Calculated properties

Al₃Ga₃P₂As₄ [P3m1], Pb(Ga) defect (site 3 of 3), substitution level 1/9; PBEsol (remark: doubtful); total magnetization of the cell: 0.250 Bohr magnetons; largest local magnetic moment (spin contribution): 0.030 Bohr magnetons
AlY₂Sc₂N₅ [R3m], V(Y)⁰ defect (site 1 of 2), calculated in a cell of 30 atoms; PBEsol (remark: doubtful: the moment doesn't fit the electron count, so bands are partly filled on this k-mesh); total magnetization of the cell: 0.702 Bohr magnetons; largest local magnetic moment (spin contribution): 0.060 Bohr magnetons
TiSi₂O₆ [C2], Ag(Ti) defect, substitution level 1/4; PBE; total magnetization of the cell: 1 Bohr magnetons; largest local magnetic moment (spin contribution): 0.180 Bohr magnetons
Ge₃SiO₈ [P2], In(Ge) defect (site 1 of 3), substitution level 1/6; PBE; total magnetization of the cell: 1 Bohr magnetons; largest local magnetic moment (spin contribution): 0.181 Bohr magnetons
CuK₅Sb₂ [R-3m], Sn(Sb) defect, ε_biaxial = +1.2%, strain plane (0001) in the ordered-cell basis, doping level 1/8; LDA; total magnetization of the cell: 1 Bohr magnetons; largest local magnetic moment (spin contribution): 0.494 Bohr magnetons
rock-salt LiH, Pb(Li) defect, substitution level 1/27; PBE0 (remark: doubtful); total magnetization of the cell: 0.250 Bohr magnetons; largest local magnetic moment (spin contribution): 0.013 Bohr magnetons
Zn₃SSeTe [P3m1], V(Zn)⁰ defect (next to 4 Te), calculated in a cell of 36 atoms; PBE (remark: doubtful); total magnetization of the cell: 0.222 Bohr magnetons; largest local magnetic moment (spin contribution): 0.034 Bohr magnetons
SnCa₂O₄ [Pbam], Bi(Sn) defect, substitution level 1/4; PBEsol (remark: doubtful); total magnetization of the cell: 0.458 Bohr magnetons; largest local magnetic moment (spin contribution): 0.071 Bohr magnetons
cubic perovskite SnBaO₃, Fe(Sn) defect, 14.3% Fe doping; PBEsol; total magnetization of the cell: 4.001 Bohr magnetons; largest local magnetic moment (spin contribution): 3.208 Bohr magnetons
TiZrPb₂O₆ [Pmm2], Bi(Pb) defect, 12.5% Bi doping; PBE (remark: doubtful: the moment doesn't fit the electron count, so bands are partly filled on this k-mesh); total magnetization of the cell: 0.703 Bohr magnetons; largest local magnetic moment (spin contribution): 0.191 Bohr magnetons
M'-TaYO₄ [P2/c], Cl(O) defect (4-fold site), substitution level 1/16; WC; total magnetization of the cell: 1 Bohr magnetons; largest local magnetic moment (spin contribution): 0.491 Bohr magnetons
MnRbSb [P4/nmm], Mg(Mn) defect, ε_biaxial = -1.5%, strain plane (001) in the ordered-cell basis, doping level 1/8; PBEsol; total magnetization of the cell: 5.002 Bohr magnetons; largest local magnetic moment (spin contribution): 3.815 Bohr magnetons